As measured, BaSnO3 (Pm-3m) has a density of 7.24 g/cm³. When barium tin oxide (R-3c) is calculated with DFT (PBEsol), the density is 7.186 g cm⁻³, the ⟨d_NN⟩ is 2.226 Å, the length of lattice vector a is 5.836 Å, the length of lattice vector c is 14.29 Å and the mean nearest-neighbour (NN) distance of barium for a coordination number of 3 is 2.877 Å.
We ran r2SCAN+D3(BJ) on Hf4Ni4Bi3Sb (Fmm2) and found that its density is 10.98 g cm⁻³, its ⟨d_NN⟩ is 2.585 Å, its length of lattice vector a is 6.443 Å, its unit-cell parameter b is 7.995 Å, its length of lattice vector c is 19.93 Å and its avg. NN distance (Bi) is 2.711 Å.
Measurements on SnTe (Fm-3m) find a density of 6.472 g/cm³ (cubic, single crystal, 80 K). We ran r2SCAN+rVV10 on rock-salt SnTe (Fm-3m) and found that its density is 6.457 g cm⁻³, its ⟨d_NN⟩ is 3.164 Å and its mean nearest-neighbour (NN) distance of tin for a coordination number of 9 is 3.601 Å.
We ran DFT (PBEsol) on CoCu5Pd3 (Imm2) and found that its density is 10.31 g cm⁻³, its ⟨d_NN⟩ is 2.551 Å, its length of lattice vector a is 3.526 Å, its unit-cell parameter b is 8.042 Å, its length of lattice vector c is 7.906 Å and its mean nearest-neighbour (NN) distance of palladium for a coordination number of 12 is 2.610 Å.
When V3IrRh (Cmmm) is calculated with r2SCAN meta-GGA, the density is 10.94 g cm⁻³, the ⟨d_NN⟩ is 2.530 Å, the length of lattice vector a is 4.158 Å, the unit-cell parameter b is 15.76 Å, the length of lattice vector c is 4.152 Å and the mean nearest-neighbour (NN) distance of rhodium for a coordination number of 4 is 2.529 Å.
We ran r2SCAN meta-GGA on Co5Al2Ga4 (Imm2) and found that its density is 7.779 g cm⁻³, its ⟨d_NN⟩ is 2.425 Å, its length of lattice vector a is 4.009 Å, its unit-cell parameter b is 12.00 Å, its length of lattice vector c is 5.567 Å and its mean nearest-neighbour (NN) distance of gallium for a coordination number of 12 is 2.615 Å.
We ran r2SCAN meta-GGA on TaNbW2 (P4mm) and found that its density is 15.79 g cm⁻³, its ⟨d_NN⟩ is 2.775 Å, its mean nearest-neighbour (NN) distance of niobium for a coordination number of 14 is 2.997 Å and its mean nearest-neighbour (NN) distance of tantalum for a coordination number of 14 is 2.998 Å.
When CsCuTiSe3 (P21/m) is calculated with r2SCAN meta-GGA, the density is 5.102 g cm⁻³, the ⟨d_NN⟩ is 2.653 Å, the length of lattice vector a is 9.161 Å, the unit-cell parameter b is 3.822 Å, the length of lattice vector c is 10.02 Å and the angle between the a and c axes of the conventional cell is 116.8 °.